Calculated properties

Q: What does PBEsol give for PuMg$_{2}$ (Fd$\bar{3}$m)?
A: The volume per atom is 24.6 Å3/atom.

Task: estimate the rVV10 result for C$_{3}$H$_{6}$N$_{8}$ (P$\bar{1}$) (at 2 GPa) (remark: doubtful: the cell isn't fully relaxed).
Answer: lowest optical phonon frequency at Γ (imaginary shown as negative) 61.36 1/cm

Q: What does PBEsol give for CaCd$_{2}$P$_{2}$ (P$\bar{3}$m1) (-2% biaxial strain in the (0001) plane) (remark: doubtful)?
A: The static relative permittivity is 20.9.

Q: What does r²SCAN give for Zr2MnIr2NiAl2 (P-4m2)?
A: The density of states N(E) averaged over approximately E$_{F}$ ± 0.2 eV is 0.459 states/eV per atom.

Task: estimate the LDA result for Pb2Ti4O9F2 (C2/m) (+2% biaxial strain in the (010) plane).
Answer: CBM effective mass 1.47 mₑ

Q: What does r²SCAN give for Mg$_{2}$SiGeO$_{6}$ (P1) (+1.5% uniaxial strain along [001], other dimensions held)?
A: The CBM effective mass is 0.44 mₑ.

Task: estimate the r²SCAN+D3(BJ) result for C$_{10}$Cl$_{4}$N$_{4}$S$_{4}$ (P2$_{1}$/c).
Answer: volume per atom 17.0 Å3/atom

Task: estimate the r²SCAN result for Mn$_{6}$Si (R$\bar{3}$m) (remark: doubtful).
Answer: formation enthalpy -0.08 eV/atom